* Mg$_2$Pt$_3$Pd$_8$ (space group #2), V$_{Mg}^{0}$ defect, 26-atom cell, μ$_i$ = μ$_i$(pure element): r2SCAN+SOC (remark: doubtful: it includes the strain energy of another functional's geometry) formation enthalpy 3.3 eV